Simulation summary

Calculations on Nb2VPt (P42/mmc) with PBEsol yield a lattice constant a of 5.042 Å and a lattice constant c of 4.992 Å.
Calculations on Sn substituting for Au in Au (Im-3m) (1 in 54) with PBEsol yield a density of states within about 0.4 eV of the Fermi level of 0.306 states/eV per atom.
With TASK, we obtain for a (100)-oriented surface of HgTlCl (mercury thallium chloride) (P4/nmm) (6.5 Å thick film) an ionization energy of 5.8 eV.
With PBEsol, we obtain for GeSb2Ti5 (I4/mcm) a volume of 17 Å³/atom.
Calculations on a (001)-oriented surface of HfTa5W6 intermetallic (Immm) (20.5 Å thick film) with LDA (remark: doubtful: it includes the strain energy of another functional's geometry) yield a surface energy of 3.4 J/m2.
Calculations on a (010)-oriented HLa2LiO3 surface (Immm) (9.3 Å thick film) with r2SCAN yield an electron affinity of 1.5 eV.
With optB88-vdW, we obtain for La4Ir3Cu intermetallic (Pmm2) a density of states within about 0.4 eV of the Fermi level of 0.564 states/eV per atom.
Calculations on a (10-10)-oriented surface of RbKNaSb (rubidium potassium sodium antimonide) (P-3m1) (9.7 Å thick film) with r2SCAN yield a mean distance to the nearest neighbour of 3.178 Å, a distance between the film's outermost nuclei of 9.221 Å and a shortest distance between two atoms of 2.836 Å.
With mBEEF, we obtain for neutral V_H in FH2K3 (I4/mmm) (supercell size: 30 atoms, reference: pure elements) (remark: doubtful: it includes the strain energy of another functional's geometry) a formation energy of 1.4 eV.
Calculations on titanium trichloride (TiCl3) (C2/c) with rVV10 yield a density of states within about 0.4 eV of the Fermi level of 0.544 states/eV per atom and a largest spin moment on one atom of 0.804 μB.
Calculations on Sc3AgAl3Ge2 (scandium silver aluminum germanide) (P-62m) with LDA yield a density of states within about 0.2 eV of the Fermi level of 0.556 states/eV per atom.
Calculations on neutral Ru_V in NbVRu2 intermetallic (P4/mmm) (supercell size: 32 atoms) with PBEsol yield a density of states within about 0.4 eV of the Fermi level of 1.004 states/eV per atom.
Calculations on a (11-20)-oriented surface of V2IrC (vanadium iridium carbide) (P63/mmc) (4.2 Å thick film) with HSE06 yield a density of states within about 0.2 eV of the Fermi level of 0.520 states/eV per atom.
With PBEsol, we obtain for neutral V_Co in Hf2CoCu3Al2 intermetallic (P3m1) (supercell size: 32 atoms, reference: pure elements) a formation energy of 1.9 eV.
With r2SCAN+D3(BJ), we obtain for Ga2PbBr6 (gallium lead bromide) (R3) a formation energy of -1.1 eV/atom.
Calculations on Sb_As in AsHfPTi (P-3m1) (substituted fraction x = 1/8) with PET-OMat-S (machine-learned potential) yield a substitution energy of 1.0 eV.
Calculations on S substituting for As in Pb2AsI (R3m) (1 in 7) with PBEsol yield a density of states within about 0.4 eV of the Fermi level of 0.223 states/eV per atom.
With r2SCAN, we obtain for TiTa2Ru4Al intermetallic (R-3m) a calculated band gap of 0.0 eV.
Calculations on Al substituting for Ga in BaMg2Ag2Ga2 (R-3m) (1 in 8) with r2SCAN yield a lattice constant a of 4.573 Å, a lattice constant c of 27.12 Å, a mean distance from the doped site to its 7 nearest neighbours of 2.850 Å and a change in volume per atom of 0.369 %.
Calculations on Be_B in B2CdGeO6 (R-3) (substituted fraction x = 1/8) with vdW-DF-cx yield a net spin moment of the cell of 1 μB and a largest spin moment on one atom of 0.160 μB.
With r2SCAN, we obtain for UHg2 intermetallic (P6/mmm) a density of states within about 0.2 eV of the Fermi level of 0.639 states/eV per atom, a mean Fermi velocity of 3.476 10⁵ m/s, a spin polarisation near the Fermi level of 46.57 % and a largest spin moment on one atom of 3.056 μB.
With PET-OMat-S (machine-learned potential), we obtain for Sn_Ga (next to 2 Al and 3 Ga) in LaGa6Al intermetallic (P4/mmm) (substituted fraction x = 1/24) a substitution energy of 0.5 eV.
Calculations on Li2NbO3 (C2/m) with HSE06 yield a calculated widest gap near the Fermi level of 2.497 eV and a calculated gap between filled and empty levels of 1.668 eV.
With PBEsol, we obtain for Ba3SeTe2 (P-3m1) a mean electron effective mass of 0.36 m_e.